r²SCAN+rVV10 gives layered hexagonal AlN alloyed with Sr and Ti (8.33% and 8.33% of the cation sublattice, respectively), flat layers imposed (σ = 0, single SQS configuration, Al₄₀Sr₄Ti₄N₄₈) an effective coordination of Al atoms of 4.3, a mean bond length of aluminum atoms of 1.956 Å, an effective coordination of Sr atoms of 5.0, a mean bond length of strontium atoms of 2.312 Å, an effective coordination of Ti atoms of 4.8 and a mean bond length of titanium atoms of 1.998 Å.
RPBE on r²SCAN+rVV10 geometries predicts that one Sr atom on free-standing monolayer 1T-PtS2 with one S vacancy in the upper face (remark: not checked against measurements; assumes that the spin changes freely) has an out-of-plane diffusion barrier across the sheet from the top side, from the landing site of 2.94 eV and a penetration barrier from below, relative to the landing site of 2.92 eV.
r²SCAN+rVV10//rev-vdW-DF2 gives Rh(100) with adsorbed CF₃C(O)CCO (remark: the same calculation in rev-vdW-DF2 missed its lab check) a formation energy referenced to gas-phase H₂O, CH₄, HF and H₂ of 6.67 eV.
DFT (r2SCAN) gives an O atom (bonded to 4 In; 3.46 Å from the defect) at interstitial H (charge -1; as a hydroxyl; nearest metals Zn at 2.4 Å, In at 2.5 Å, Zn at 2.7 Å, In at 2.8 Å and In at 3.0 Å) in a-InGaZnO (In:Ga:Zn = 4:1:1) (remark: such values missed their lab check; a learned potential made the glass; it may ionize in a larger cell; metals trap two of the electrons, and in HSE06 such forms are almost never as stable as charge +1; the sign means little, as η is near 1) a ¹⁷O quadrupole coupling constant (C_Q) of -1.82 MHz and an EFG asymmetry parameter η of 0.95.
DFT (r2SCAN) gives the Ruᵢ defect in ordered AlSb₀.₁₂₅As₀.₈₇₅ [#216] (ordered phase of the alloy) a nearest-neighbour Ru–Al distance, charge state +2 of 2.58 Å, a nearest-neighbour Ru–Al distance, charge state +1 of 2.56 Å and a nearest-neighbour Ru–Al distance, charge state 0 of 2.53 Å.
DFT (PBEsol) gives the band of the antisymmetric N-H stretch of hydrogen-bonded NH2 bonded to Ga (one mode per cell) at the reacting site after the step N-H* + SiMe3(NMe2) → N-SiMe3* + HNMe2 on GaN(10-10), with one NH2 on each top Ga and one H on each top N (1.0 nm² cell) (remark: not checked against measurements; another conformer than in r2SCAN+rVV10; the product may have lower forms; rough, from few k-points) an absolute IR intensity A per cell (E ∥ surface, both directions summed) of 110 km/mol.
LDA on r²SCAN+rVV10 geometries gives the ZrN/Ga₀.₆₇Sc₀.₃₃N/ZrN stack in short circuit ((0001)-oriented wurtzite film, Zr-terminated (111) electrodes) (8-cation-layer film, minority cations ordered in zigzag chains, rocksalt ZrN electrodes strained to the film lattice, monodomain) (remark: not checked against measurements; an interface reacted; carriers spilled into the film in r2SCAN+rVV10, so barriers and fields reflect a pinned band edge, not the interface) an Ez in the film (+z along the out-of-plane polarization) of 6.7 MV/cm.
hybrid DFT (HSE06) gives interstitial O near the interface of amorphous HfO2 on amorphous In2O3 (1.0 Å into the amorphous In2O3 from interface 1, bonded to 1 Hf + 2 In at charge +2, bonded to 2 Hf + 2 In at charge -2) (remark: one site in one model; the glass itself may hold the carrier; the defect moves or rebonds away from this site; not converged with the cell's size; this method missed its lab check) a +2/0 CTL referenced to the VBM of amorphous In₂O₃ of 1.23 eV, a CTL (+2/0) depth below the a-In₂O₃ CBM of 0.81 eV, a +2/0 CTL referenced to the VBM of amorphous HfO₂ of 1.51 eV and a CTL (+2/0) depth below the a-HfO₂ CBM of 4.04 eV.
hybrid DFT (HSE06) gives interstitial H in amorphous In-Sn-Zn oxide (In:Sn:Zn = 1:1:1) (mean over sites) (remark: a learned potential made the glass; probably too shallow; leaves out levels buried in the valence band, so may be too shallow) a filled H KS level vs. CBM, -1 charge state of -1.62 eV.
LAK on r²SCAN geometries predicts that an O atom (of a hydroxyl; neighbours Zn at 1.91 Å (which has 4 O), In at 2.29 Å (6 O); H at 0.974 Å; 0.97 Å from the defect) at an O vacancy holding two H (charge +2; as one H on metal and a hydroxyl; the missing O was bonded to 4 In; nearest metals In at 2.1 Å, In at 2.3 Å, In at 2.3 Å, In at 2.7 Å and Zn at 3.7 Å) in a-In-Zn-O (cation ratio In:Zn = 2:1) (remark: such values missed their lab check; a learned potential made the glass; the sign means little, as η is near 1) has a ¹⁷O quadrupole coupling constant (C_Q) of -5.65 MHz and an EFG asymmetry parameter η of 0.92.
r²SCAN+rVV10 gives a single Nb adatom on bare MgO(100) a nearest-neighbour distance to O at the saddle point for the most facile hop of 2.55 Å, an adatom z coordinate at the saddle point of the easiest hop, with the clean surface's topmost atom at z = 0 of 2.20 Å, a q_Bader at the saddle point of the easiest hop of -0.03 e and an unsigned Hirshfeld spin moment of the adatom in the transition state for the easiest hop of 4.28 μ_B.
hybrid DFT (HSE06) gives O_i near the a-HfO₂/a-SiO₂ interface (1.0 Å inside amorphous HfO₂ from interface 2, 2×Hf + 1×O bonding in charge state +2, 2×Hf + 1×Si in charge state -2) (remark: one site in one model; a metastable level; the glass itself may hold the carrier; the defect moves or rebonds away from this site; this method missed its lab check) a +1/0 CTL referenced to the VBM of amorphous HfO₂ of 0.52 eV, a CTL (+1/0) depth below the a-HfO₂ CBM of 5.04 eV, a +1/0 CTL referenced to the VBM of amorphous SiO₂ of 1.00 eV and a CTL (+1/0) depth below the a-SiO₂ CBM of 6.47 eV.
LAK with a full core hole on r²SCAN geometries predicts that an O atom (neighbours Ga at 1.78 Å (which has 4 O), Ga at 1.78 Å (4 O)) in a-Ga-Zn-O (cation ratio Ga:Zn = 1:1) (pristine structure from quench run 1, 1 eV line broadening, absolute energy scale set by the measured peak of ZnO) (remark: such values missed their lab check; a learned potential made the glass) has an oxygen K-edge photoabsorption onset (defined by σ reaching 0.25 Mb) of 531.70 eV, an O K-edge absorption centroid position in the 528–548 eV window of 538.28 eV and a position of the only O K-edge absorption peak of 533.6 eV.
PBE0-D3(BJ)/SMD//B3LYP-D4 predicts that the aqueous reaction of the HF₂⁻ ion with GeF₃-NH₂ (a model cluster for the oxidised surface of germanium nitride) that breaks the Ge–N bond (3 extra explicit H2O, [etchant] = 1 M, associative pathway) (remark: this method missed its lab check; no saddle was found, so a constrained structure stands in for it) has a ΔG‡(TS1) vs. separated reactants (Ge–O formation, 25 °C) of 30.5 kJ/mol.
DFT (r2SCAN) gives the S_O–Hᵢ center in α-quartz silica (total spin moment of 0 μB in the +1 charge state and 1 μB in the 0 charge state, with a metastable structure in the 0 charge state) (remark: one charge is never the lowest (negative U); from an extrapolated curve; such values missed their lab check) a relaxation energy in charge state 0, from the equilibrium geometry of charge state +1 of 2.14 eV.
DFT (r2SCAN) gives the Li_Ga defect in ordered Ga₀.₁₂₅Al₀.₈₇₅N [#8] (ordered phase of the alloy) (remark: this charge state isn't settled) a nearest-neighbour Li–N distance, charge state +4 of 1.85 Å and an off-center distance of the Li dopant, charge state +4 of 1.13 Å.
optB88-vdW//rev-vdW-DF2 predicts that the dissociation Si₂H₆* → SiH₃SiH₂* + H* on the mixed Ru/Si-terminated RuSi(110) surface (CsCl structure) precovered with 2.1 tmm per nm² (0.97 nm² cell, tmm: trimethylenemethane) (remark: the same calculation in rev-vdW-DF2 missed its lab check on clean surfaces' barriers; an adsorbate has partly split; it may split as it lands) has an activation energy (Ea) relative to the adsorbed reactant state of 0.53 eV.
binary-encounter-Bethe (BEB) theory on G0W0 levels//ωB97X-D3(BJ) gives gaseous In(NH2)(NHtBu)2 (name: amidobis(tert-butylamido)indium) (remark: not checked against measurements) an electron-impact TICS at 10 eV of 0.669 Å², an electron-impact TICS at 12 eV of 1.82 Å², an electron-impact TICS at 15 eV of 5.45 Å², an electron-impact TICS at 20 eV of 13.4 Å², an electron-impact TICS at 30 eV of 24.9 Å² and an electron-impact TICS at 50 eV of 34.4 Å².
transition-state theory on r²SCAN-D4//PBE0-D3(BJ) with Lindemann falloff predicts that the gas-phase reaction Al(N(CH3)2)2(CH3) → AlH(N(CH3)2)(CH3) + CH3NCH2 (remark: the same calculation in ωB97M-V missed its lab check on main-group rates; the saddle lies below the separated products) has a base-10 logarithm of the reaction rate constant in s⁻¹ at 300 °C in N₂ at 100 Pa of -1.3.
r²SCAN on r²SCAN+rVV10 geometries gives one Kr atom in Y₂Si₂O₇ glass (at the minimum-energy site of one simulation cell, centre 2.5 Å from the closest atom of the guest-free glass, closest contact Kr···O = 2.76 Å) (remark: not checked against measurements; a learned potential made the glass) an incorporation energy relative to the isolated gas species (negative if bound) of 1.10 eV.
ωB97M-V/C-PCM//B3LYP-D4 gives the NH₃-aided aqueous reaction of water with the SiCN model cluster Si(CH₃)(OH)₂-NHSiH₃ that breaks the Si–N bond (3 extra explicit H2O, [etchant] = 1 M, associative pathway) (remark: this method missed its lab check; ωB97M-V's Si-N barriers are far below those from measured etch rates) a Gibbs free energy barrier at 25 °C (largest rise from the reactants or any preceding minimum) of 85.2 kJ/mol and a log10 of the per-bond transition state theory rate in s⁻¹ at 25 °C in 1 M etchant of -2.1.
HISS + one-dimensional multiphonon theory with HSE06 coupling gives the Cl_Te defect in zinc telluride [#216] (total spin moment of 1 μB in the 0 charge state and 0 μB in the -1 charge state) (remark: one charge is never the lowest (negative U); one vibration describes it poorly; such values missed their lab check badly, and real capture can be far faster) a direct MPE electron capture cross section at room temperature (initial charge 0) of 7.6e-17 cm².
DFT (r2SCAN) predicts that hydrogen interstitial (H_i) in amorphous In-W oxide with In:W = 14:1 (model 2 (156 atoms/cell), Fermi level at EC, reservoir ½H₂) (remark: a learned potential made the glass; the activation energy is too high, to judge by measurements on In-Ga-Zn oxides) has a formation energy of the most stable site plus percolation barrier for migration, charge +1 of -0.21 eV.
hybrid DFT (HSE06) predicts that a Ga vacancy near the interface of Si₃N₄ on polar Al₀.₂₅Ga₀.₇₅N (interface 1 (Si₃N₄ against metal-polar (0001) Al₀.₂₅Ga₀.₇₅N), 0.7 Å into Al₀.₂₅Ga₀.₇₅N, bonded to 4 N) (remark: one site in one model; includes a wider rearrangement of the stack; not converged with the cell's size; this method missed its lab check) has an effective correlation energy U (negative for negative-U behavior), charge state +3 of 1.02 eV and an effective correlation energy U (negative for negative-U behavior), charge state +2 of -0.37 eV.
harmonic transition-state theory on RPBE//rev-vdW-DF2 predicts that HCOOH* → CHOH* + O* on EtCp-precovered Mo(110) (2.3 EtCp/nm²) (simulation cell of 1.75 nm² in the surface plane) (remark: any barrier to entering the layer is left out) has a log10 γ (reaction probability per gas-phase collision with the surface, no blocking by the layer, 300 °C) of -6.9.
B2GP-PLYP-D3(BJ)//ωB97X-D3(BJ) predicts that the gas-phase ion-pair formation e⁻ + Mg(SiMe3)2 → Mg(SiMe3)⁺ + SiMe3⁻ + e⁻ (remark: not checked against measurements) has a thermochemical threshold at 0 K of 7.19 eV.
DFT (r2SCAN) gives an In atom (with a share of the trapped electrons; neighbours O at 2.16, 2.26, 2.28 and 2.29 Å; nearest metal In at 2.86 Å; 1.73 Å from the defect) at an O vacancy with one H 2.1 Å away (charge -1; as H on metal; the missing O was bonded to 3 In; the metals nearest to the vacant site are In at 1.7 Å, In at 1.8 Å, In at 2.2 Å, In at 3.6 Å and In at 3.9 Å) in amorphous In-Zn oxide (In:Zn = 5:1) (remark: such values missed their lab check, which had only other elements; a learned potential made the glass; the structure isn't a minimum in HSE06; metals trap two of the electrons, and in HSE06 such forms are almost never as stable as charge +1; the sign means little, as η is near 1) a nuclear quadrupole interaction constant C_Q(¹¹⁵In) of -156 MHz and an EFG asymmetry parameter η of 0.90.
harmonic transition-state theory on optB88-vdW//rev-vdW-DF2 predicts that bond scission in adsorbed Si₃H₈ yielding SiH₃SiHSiH₃* + H* on the Ni/Si termination of NiSi(010) (Miller indices for b < a < c) (remark: the same calculation in rev-vdW-DF2 missed its lab check on barriers; the surface itself rearranges; an adsorbate has partly split; further bonds break past the saddle) has a lg(k_rev/s⁻¹) at 300 °C, site-normalised, unit coverages of 4.7.
HSE06 on r²SCAN+rVV10 geometries gives an AbbA BccB-stacked parallel GaSe bilayer (in-plane lattice strained -4% along both axes, site letters run upward, cations lowercase and anions uppercase) (remark: not checked against measurements) a valence band edge vs. the vacuum level above the top surface (at 0.20 of the way along Γ→K) of -6.250 eV, a contribution of layer 1 from the bottom to the valence band maximum of 49 %, a contribution of layer 2 from the bottom to the valence band maximum of 51 %, an energy of the conduction band bottom at K with the top-side vacuum level set to zero of -3.380 eV, a layer-resolved CBM weight (layer 1, numbered bottom to top) of 98 % and a layer-resolved CBM weight (layer 2, numbered bottom to top) of 2 %.
PBEsol on HSE06 geometries predicts that the In_Sn–Hᵢ center in rutile tin dioxide [#136] (charge +1, spin 1/2, about C1 symmetry, nucleus: O with 2 Sn at 2.17 to 2.18 Å and 1 In at 2.30 Å, with the most spin) has an isotropic hyperfine parameter a for ¹⁷O of -16.5 MHz, a ¹⁷O dipolar hyperfine coupling T (A∥ = a_iso + 2T) of -62.4 MHz, a ¹⁷O CQ of -2.69 MHz and a site spin magnetisation (Voronoi-cell integration) of 0.440 electrons.
r²SCAN on HSE06 geometries gives N on O's site next to N on O's site in hexagonal La2O3 [P-3m1] (charge +3, spin 1/2, on the O site with 4 La at a mean 2.39 Å and the O site with 4 La at a mean 2.39 Å, about Ci symmetry, nucleus: O with 4 La at 2.37 to 2.45 Å, 2.86 Å from the atom with the most spin, mean of 2 alike) a ¹⁷O CQ of -0.52 MHz and a site spin magnetisation (Voronoi-cell integration) of 0.013 electrons.
r²SCAN+rVV10 gives the etch step (*Ge)2GeBr2 → the surface without it + GeBr2(g) (GeBr2 leaving; once the site has reacted with 1 HBr) on Br-terminated Ge(111) (one Br per surface Ge atom) (periodic slab with a lateral area of 1.25 nm²) (remark: this method missed its lab check on barriers; includes the relief of any strain from the step before; includes the strain of a crowded layer) an Ea of 0.33 eV, a ΔE‡_rev (adsorbed products → TS) of 0.42 eV and an overall activation energy (maximum energy rise from any state to any later state, desorption included) of 0.49 eV.